PBEsol run on cubic RuSe2 finished: bulk modulus B = 161 GPa
MACE-MPA-0 (machine-learned potential) run on Sc2ZrAlN (P4/mmm) finished: bulk modulus B = 111 GPa